DFT (PBEsol) predicts that hexagonal SrBaPH [P6_3mc, hexagonal] (remark: doubtful) has a hole mass (harmonic mean over directions) of 1.526 m_e. DFT-LDA gives tetragonal CaKRbH4 [I4mm, tetragonal] a hole mass (harmonic mean over directions) of 1.302 m_e, a shear modulus (Hill average) of 14.59 GPa, a Young's modulus (Hill average) of 36.85 GPa, an elastic constant C11 of 53.36 GPa and an elastic constant C12 of 9.99 GPa. r2SCAN meta-GGA predicts that cubic AlYF6 [Fm-3m, cubic] (remark: doubtful) has a hole mass (harmonic mean over directions) of 3.872 m_e. HSEsol predicts that Mg2SiGePSb3 [P1] has a hole mass (harmonic mean over directions) of 0.217 m_e. TASK predicts that monoclinic Al2GaInSbAs3 [Cm, monoclinic] has a hole mass (harmonic mean over directions) of 0.195 m_e. r2SCAN meta-GGA predicts that tetragonal PtTl2Br2Cl4 [I4/mmm, tetragonal] has a hole mass (harmonic mean over directions) of 1.141 m_e and a highest zone-centre vibration of the computed cell of 332.8 cm⁻¹. DFT (PBEsol) predicts that orthorhombic Zr2Na2RbCsO6 [Amm2, orthorhombic] (remark: doubtful) has a hole mass (harmonic mean over directions) of 1.734 m_e. r2SCAN meta-GGA predicts that ScIn2AlN4 [Amm2] (remark: doubtful) has a hole mass (harmonic mean over directions) of 1.162 m_e. HSE06 hybrid DFT predicts that triclinic Mo2Y5LaO12 [P1, triclinic] (remark: doubtful) has a hole mass (harmonic mean over directions) of 4.300 m_e. r2SCAN meta-GGA gives trigonal Zn5MgSe6 [P3m1, trigonal] a hole mass (harmonic mean over directions) of 0.384 m_e. r2SCAN meta-GGA gives Nb2OsNiSn2 [I-42d] a hole mass (harmonic mean over directions) of 0.393 m_e. DFT-LDA predicts that tetragonal AgLi3I4 [I-42m, tetragonal] has a hole mass (harmonic mean over directions) of 0.732 m_e.